Simulation summary

2H-copper aluminum oxide(10-10) surface (space group P6_3/mmc) by r²SCAN+U → specific surface energy 1.15 J/m²
Cu3AsS4 (space group Pmn21), (110) surface by r2SCAN → specific surface energy 0.26 J/m²
KCoGa5 intermetallic (space group Cmcm), (010)-oriented surface, nonmagnetic calculation by r²SCAN+rVV10 → specific surface energy 0.41 J/m²
LiNi2Ga3 intermetallic (space group P4/mmm), (110)-oriented surface, nonmagnetic calculation by r2SCAN → specific surface energy 0.91 J/m²
radium palladium silicide (RaPdSi) (space group P2_13), (111)-oriented surface by PBEsol → specific surface energy 0.98 J/m²
IrSn2 (space group Cmce), (111) surface by r2SCAN → specific surface energy 1.00 J/m²
Ag2SeTe2(111) surface (space group R-3m) by r²SCAN+rVV10 → specific surface energy 0.41 J/m²
copper aluminum tin arsenide (CuAlSn2As4) (space group I-42m), (213)-oriented surface by r2SCAN → specific surface energy 0.82 J/m²